According to DFT (r2SCAN), Al<sub>4</sub>MoRh<sub>6</sub>W [I4/mmm, #139] has a bulk modulus of 244 GPa.
At the MACE-MPA-0 (machine-learned potential) level, Ge<sub>4</sub>Ni<sub>3</sub>RuSr<sub>2</sub> [C222, #21] shows a bulk modulus of 64 GPa.
According to MACE-MPA-0 (machine-learned potential), Hf3GeN2 [P63/mmc] has a bulk modulus of 194 GPa.
According to SevenNet-l3i5 (machine-learned potential), YRu4As10P2 [P1] has a bulk modulus of 125 GPa.
At the DFT (r2SCAN) level, W5MoAlNi [Pmm2] shows a bulk modulus of 277 GPa.
At the DFT (PBEsol) level, TaIrGe [F-43m] shows a bulk modulus of 216 GPa.
At the DFT (PBEsol) level, HfMnSb<sub>2</sub> [P-3m1, #164] shows a bulk modulus of 74 GPa.
At the DFT (PBEsol) level, CaO<sub>8</sub>P<sub>2</sub>Zr [C2/m, #12] shows a bulk modulus of 67 GPa.
At the MACE-MPA-0 (machine-learned potential) level, Ag<sub>2</sub>Cu<sub>4</sub>NiZn [P4/mmm, #123] shows a bulk modulus of 114 GPa.
According to PET-OMat-S (machine-learned potential), MnRu2Al5 [I4/mmm] has a bulk modulus of 152 GPa.
According to r²SCAN+D3(BJ), ScSbSe3 [Cm] has a bulk modulus of 38 GPa.
At the EAM (force field) level, Al<sub>5</sub>Co<sub>4</sub>Fe [P4/mmm, #123] shows a bulk modulus of 126 GPa.
At the MACE-MPA-0 (machine-learned potential) level, La<sub>2</sub>PSr [R3m, #160] shows a bulk modulus of 28 GPa.
According to PET-OMAD-S (machine-learned potential), Mo10CuRhAl4 [I-42m] has a bulk modulus of 220 GPa.
At the DFT (PBEsol) level, BaGa<sub>2</sub>Si<sub>2</sub> [Cmcm, #63] shows a bulk modulus of 59 GPa.
According to DFT (r2SCAN), Au<sub>4</sub>Mg<sub>3</sub>Pd<sub>2</sub>Zn<sub>3</sub> [Imm2, #44] has a bulk modulus of 117 GPa.
According to DFT (r2SCAN), Ge<sub>4</sub>NiPdPt<sub>6</sub> [Pm, #6] has a bulk modulus of 174 GPa.
At the PET-MAD-S 1.6 (machine-learned potential) level, V5GaGe2 [I4/mcm] shows a bulk modulus of 167 GPa.
At the MACE-MPA-0 (machine-learned potential) level, GeN<sub>8</sub>Si<sub>4</sub>Sn [Pm, #6] shows a bulk modulus of 166 GPa.
At the DFT (PBEsol) level, AlCuGa [P4/nmm, #129] shows a bulk modulus of 99 GPa.
According to SevenNet-l3i5 (machine-learned potential), Li6VSbO8 [P2] has a bulk modulus of 79 GPa.
At the DFT (PBEsol) level, Cr<sub>3</sub>Pd<sub>7</sub> [C2/m, #12] (remark: not the ground state) shows a bulk modulus of 180 GPa.
At the DFT-LDA level, BaCa<sub>3</sub>OSb<sub>2</sub> [I4mm, #107] shows a bulk modulus of 46 GPa.
At the DFT (PBEsol) level, RhRuZr<sub>2</sub> [Amm2, #38] shows a bulk modulus of 184 GPa.
According to rVV10, Mo2Se3Te [Pm] has a bulk modulus of 45 GPa.
According to DFT (PBEsol), Ca2PdPtIn [C2] has a bulk modulus of 71 GPa.
At the DFT (PBEsol) level, TiVN [P3m1] shows a bulk modulus of 226 GPa.
At the MEAM (force field) level, Pd3Ni2 [C2/c] shows a bulk modulus of 189 GPa.
According to DFT (r2SCAN), Al<sub>4</sub>La<sub>3</sub> [Immm, #71] has a bulk modulus of 50 GPa.
At the DFT (PBEsol) level, GaPt<sub>2</sub>Zr<sub>2</sub> [C2/c, #15] shows a bulk modulus of 173 GPa.
According to DFT (PBEsol), Al<sub>3</sub>As<sub>5</sub>BGa [R3m, #160] has a bulk modulus of 77 GPa.
At the MEAM (force field) level, Mn3Fe5 [Pmm2] shows a bulk modulus of 158 GPa.